First-principles data

formula	system	theory	remark	log10 defect diffusivity (cm²/s), 100 °C, E$_F$ at conduction band minimum, trapping at q = 0	log10 defect diffusivity (cm²/s), 200 °C, E$_F$ at conduction band minimum, trapping at q = 0	log10 defect diffusivity (cm²/s), 300 °C, E$_F$ at conduction band minimum, trapping at q = 0	log10 defect diffusivity (cm²/s), 400 °C, E$_F$ at conduction band minimum, trapping at q = 0
an O vacancy in amorphous InGaZnO4 (cooled at 270 K/ps)	mean over samples	HSE06 + transition-state theory with r2SCAN prefactors	a learned potential made the glass; not checked against measurements	-21.7	-17.3	-14.4	-12.4
vacant O site in amorphous In–Ga oxide (In:Ga = 1:5)	structure 4, 180 atoms per cell	DD-PBE0 + transition-state theory with r2SCAN prefactors	a learned potential made the glass; not checked against measurements; corrected for the glass's own relaxation	-35.4	-28.1	-23.2	-19.8